| formula | space group | system | method | result | observed |
|---|---|---|---|---|---|
| Na4P2S6 | C2/m | - | DFT-r2SCAN | volumetric mass density 2.11 g/cm3; E_hull (compound itself excluded from the hull) -51 meV per atom; E_coh 3.41 eV per atom | - |
| Rb2NaRhF6 | Fm-3m | - | DFT-r2SCAN | volumetric mass density 4.50 g/cm3; E_hull (compound itself excluded from the hull) -61 meV per atom; E_coh 3.99 eV per atom | density = 4.42 g/cm³ (elpasolite, powder) |
| rhombohedral LuNaTe₂ | #166 | - | DFT-PBE | volumetric mass density 6.04 g/cm3; E_hull (compound itself excluded from the hull) -85 meV per atom; E_coh 3.78 eV per atom | - |
| tetragonal Ni₃Li₃Ge₂ | #115 | - | DFT-r2SCAN | volumetric mass density 6.15 g/cm3; E_hull (compound itself excluded from the hull) 27 meV per atom; E_coh 3.63 eV per atom; N(EF) 0.50 per eV per atom | - |
| tetragonal Cu₃Tl₄O₄Br₂ | #123 | - | r²SCAN+rVV10 | volumetric mass density 7.57 g/cm3; E_hull (compound itself excluded from the hull) 77 meV per atom; E_coh 3.52 eV per atom; N(EF) 0.11 per eV per atom | - |
| monoclinic IrBS₃ | #15 | - | DFT-r2SCAN | volumetric mass density 6.58 g/cm3; E_hull (compound itself excluded from the hull) 125 meV per atom; E_coh 4.81 eV per atom | - |
| tetragonal Sn₂GaNb₅ | #140 | - | DFT-r2SCAN | volumetric mass density 8.73 g/cm3; E_hull (compound itself excluded from the hull) -20 meV per atom; E_coh 5.50 eV per atom; N(EF) 0.55 per eV per atom | - |
| AlB2-type HfB2 | P6/mmm | - | DFT-PBE | volumetric mass density 11.12 g/cm3; E_hull (compound itself excluded from the hull) -341 meV per atom; E_coh 7.31 eV per atom; N(EF) 0.09 per eV per atom | density = 11.2 g/cm³ (ceramic, bulk density), cohesive energy = 494 kcal/mol (derived from the formation enthalpy) |
| tetragonal AlNi₄FeMn₂ | #123 | - | DFT-r2SCAN | volumetric mass density 7.37 g/cm3; E_hull (compound itself excluded from the hull) 57 meV per atom; E_coh 4.46 eV per atom; N(EF) 0.75 per eV per atom | - |
| orthorhombic Zn₄Rh₃Sc | #63 | - | DFT-r2SCAN | volumetric mass density 8.97 g/cm3; E_coh 3.82 eV per atom; N(EF) 0.284 per eV per atom | - |
| cubic ZnZr₃ | #221 | - | DFT-PBE | volumetric mass density 6.83 g/cm3; E_hull (compound itself excluded from the hull) 7 meV per atom; E_coh 5.06 eV per atom; N(EF) 0.80 per eV per atom | - |
| Re3S2Cl5 | R3 | no spin | DFT-PBE | volumetric mass density 4.15 g/cm3; E_coh 4.35 eV per atom | - |